Calculated properties

CaAl<sub>2</sub>Si<sub>2</sub> (space group P-3m1, no. 164), +3% biaxial strain in the (0001) plane, other dimensions held; SevenNet-0 (machine-learned potential) (remark: without LO-TO splitting); top optical phonon: 320 cm-1
Ti2TaVGe2Si6 (space group C2), -2% uniaxial strain along [010]; PET-OMat-S (machine-learned potential); energy relative to the unstrained cell: 4.719 meV/atom; uniaxial stress, positive in tension: -5.388 GPa